DFT results

Compound, Case, Method, Remark, Result
pristine Cu(111), "surface Cu atom (bonded to 9 Cu, and to O of the adsorbate; 0.1 Å above the adsorbate-free surface's top heavy atom) beside intact adsorbed Si(OEt)4, at a coverage of 0.67/nm²", RPBE ΔSCF on r²SCAN+rVV10 geometries, "its lab check passed, but had no case like this", "Cu 2p3/2 BE (vs. EF, one-point calibration to experiment) 932.50 eV; Cu 2p3/2 core-level shift with respect to the substrate line -0.31 eV"
bare Cu2O (111) substrate, "surface Cu atom (bonded to O, and to Cl of the adsorbate; 0.7 Å below the adsorbate-free surface's top heavy atom) beside reacted SiMe3Cl (split into C3H9Si (on Cu and O) and Cl (on Cu)), at a coverage of 0.81/nm²", HSE06 ΔSCF on r²SCAN+rVV10 geometries, "its lab check passed, but had no case like this; another termination may be more stable; the surface is metastable, as it has a lower form; includes a rearrangement of the slab; its calibration, in a metal, may not carry over; other products may be lower; less sure for a transition metal in a compound", "EB(Cu 2p3/2) (adsorbate-free surface E_vac = 0, calibrated to one experimental line) 937.73 eV"